With DFT-r2SCAN, we obtain for an H atom (of a hydroxyl; nearest O at 0.971 and 2.12 Å; its O has Zn at 2.08 Å (which has 5 O), In at 2.27 Å (6 O), In at 2.32 Å (6 O)) at interstitial H (charge +1; as a hydroxyl; nearest metals Zn at 2.4 Å, In at 2.5 Å, In at 2.8 Å, Ga at 2.9 Å and Zn at 2.9 Å) in amorphous In-Ga-Zn oxide (In:Ga:Zn = 1:3:2) (remark: such values missed their lab check, which had only other elements; a learned potential made the glass) a quadrupole coupling C_Q of ²H of 0.286 MHz and a field-gradient asymmetry η of 0.04.

With DFT-r2SCAN, we obtain for an H atom (of a hydroxyl; nearest O at 0.973 and 2.37 Å; its O has Zn at 2.05 Å (which has 5 O), Zn at 2.08 Å (5 O), In at 2.34 Å (5 O)) at interstitial H (charge +1; as a hydroxyl; nearest metals Zn at 2.5 Å, Zn at 2.6 Å, In at 2.7 Å, Zn at 2.9 Å and Zn at 3.0 Å) in amorphous InGaZnO4 (cooled at 3 K/ps) (remark: such values missed their lab check, which had only other elements; a learned potential made the glass) a quadrupole coupling C_Q of ²H of 0.282 MHz and a field-gradient asymmetry η of 0.04.

Calculations on an H atom (neighbours Ga at 1.64 Å (which has 4 O), Ga at 1.79 Å (4 O); nearest O at 2.51 and 2.60 Å) at an O vacancy holding two H (charge +2; as one H on metal and a hydroxyl; the missing O was bonded to 3 Ga; nearest metals Ga at 1.8 Å, Ga at 1.8 Å, Ga at 2.6 Å, Ga at 3.1 Å and Ga at 3.5 Å) in amorphous Ga2O3 with HSE06 on r2SCAN geometries (remark: such values missed their lab check, which had only other elements; a learned potential made the glass) yield a quadrupole coupling C_Q of ²H of 0.089 MHz and a field-gradient asymmetry η of 0.16.

Calculations on an H atom (neighbours Zn at 1.66 Å (which has 3 O), In at 1.88 Å (5 O); nearest O at 2.62 and 2.81 Å) at interstitial H (charge -1; as H on metal; nearest metals Zn at 1.7 Å, In at 1.9 Å, Zn at 2.5 Å, Zn at 3.2 Å and In at 3.3 Å) in amorphous In-Zn oxide (In:Zn = 1:1) with DFT-r2SCAN (remark: such values missed their lab check, which had only other elements; a learned potential made the glass; usually not the lowest form at this charge) yield a quadrupole coupling C_Q of ²H of 0.065 MHz and a field-gradient asymmetry η of 0.22.

With HSE06 on r2SCAN geometries, we obtain for an H atom (neighbours In at 1.81 Å (which has 4 O), In at 1.97 Å (4 O); nearest O at 2.69 and 2.74 Å) at an O vacancy holding one H (charge -1; as H on metal; the missing O was bonded to 3 In; nearest metals In at 1.6 Å, In at 2.1 Å, Ga at 3.1 Å, In at 3.5 Å and In at 3.6 Å) in amorphous In-Ga oxide (In:Ga = 1:1) (remark: such values missed their lab check, which had only other elements; a learned potential made the glass; it may ionize in a larger cell; metals trap two of the electrons, and in HSE06 such forms are almost never as stable as charge +1) a quadrupole coupling C_Q of ²H of 0.066 MHz and a field-gradient asymmetry η of 0.17.

Calculations on an H atom (of a hydroxyl; nearest O at 0.970 and 2.39 Å; its O has Ga at 1.91 Å (which has 5 O), Zn at 1.97 Å (3 O)) at interstitial H (charge -1; as a hydroxyl; nearest metals Ga at 2.4 Å, Zn at 2.4 Å, Zn at 2.7 Å, Zn at 3.1 Å and Zn at 3.2 Å) in amorphous gallium-zinc oxide (1:1 Ga:Zn) with DFT-r2SCAN (remark: such values missed their lab check, which had only other elements; a learned potential made the glass; metals trap two of the electrons, and in HSE06 such forms are almost never as stable as charge +1; includes a lasting rearrangement of the glass) yield a quadrupole coupling C_Q of ²H of 0.285 MHz and a field-gradient asymmetry η of 0.08.

With HSE06 on r2SCAN geometries, we obtain for an H atom (of a hydroxyl; nearest O at 0.985 and 1.86 Å; its O has Zn at 2.05 Å (which has 4 O), Zn at 2.06 Å (4 O), Zn at 2.08 Å (5 O)) at interstitial H (charge +1; as a hydroxyl; nearest metals Zn at 2.5 Å, Zn at 2.5 Å, Zn at 2.6 Å, Zn at 2.6 Å and Zn at 2.6 Å) in amorphous indium-zinc oxide (1:3 In:Zn) (remark: such values missed their lab check, which had only other elements; a learned potential made the glass; includes a lasting rearrangement of the glass) a quadrupole coupling C_Q of ²H of 0.236 MHz and a field-gradient asymmetry η of 0.07.

With LAK on r2SCAN geometries, we obtain for an H atom (of a hydroxyl; nearest O at 0.971 and 2.14 Å; its O has Ga at 2.03 Å (which has 6 O), In at 2.18 Å (4 O), In at 2.22 Å (6 O)) at interstitial H (charge -1; as a hydroxyl; nearest metals Ga at 2.3 Å, In at 2.5 Å, In at 2.5 Å, In at 2.8 Å and Ga at 2.9 Å) in amorphous InGaZnO_x (In/Ga/Zn molar ratio 3/1/1) (remark: such values missed their lab check, which had only other elements; a learned potential made the glass; it may ionize in a larger cell; metals trap two of the electrons, and in HSE06 such forms are almost never as stable as charge +1; includes a lasting rearrangement of the glass) a quadrupole coupling C_Q of ²H of 0.280 MHz and a field-gradient asymmetry η of 0.04.

With HSE06 on r2SCAN geometries, we obtain for an H atom (neighbours In at 1.73 Å (which has 4 O), In at 2.00 Å (5 O); nearest O at 2.32 and 2.75 Å) at interstitial H (charge -1; as H on metal; nearest metals In at 1.7 Å, In at 2.0 Å, In at 3.0 Å, In at 3.1 Å and In at 3.1 Å) in amorphous In2O3 (remark: such values missed their lab check, which had only other elements; a learned potential made the glass; usually not the lowest form at this charge; includes a lasting rearrangement of the glass) a quadrupole coupling C_Q of ²H of 0.071 MHz and a field-gradient asymmetry η of 0.27.

Calculations on an H atom (neighbours Zn at 1.66 Å (which has 3 O), In at 2.03 Å (4 O); nearest O at 2.59 and 2.62 Å) at interstitial H (charge -1; as H on metal; nearest metals Zn at 1.7 Å, In at 2.0 Å, In at 2.6 Å, Zn at 3.0 Å and Ga at 3.1 Å) in amorphous In-Ga-Zn oxide (In:Ga:Zn = 5:1:6) with DFT-r2SCAN (remark: such values missed their lab check, which had only other elements; a learned potential made the glass; usually not the lowest form at this charge) yield a quadrupole coupling C_Q of ²H of 0.057 MHz and a field-gradient asymmetry η of 0.35.

Calculations on an H atom (of a hydroxyl; nearest O at 0.966 and 2.67 Å; its O has Zn at 2.03 Å (which has 4 O), Zn at 2.05 Å (4 O), Zn at 2.17 Å (3 O)) at an O vacancy holding two H (charge +2; as one H on metal and a hydroxyl; the missing O was bonded to 1 In, 2 Ga and 1 Zn; nearest metals Zn at 1.8 Å, In at 2.0 Å, Ga at 2.4 Å, Ga at 2.8 Å and Ga at 3.2 Å) in amorphous InGaZnO_x (In/Ga/Zn molar ratio 1/2/1) with DFT-r2SCAN (remark: such values missed their lab check, which had only other elements; a learned potential made the glass; includes a lasting rearrangement of the glass) yield a quadrupole coupling C_Q of ²H of 0.306 MHz and a field-gradient asymmetry η of 0.04.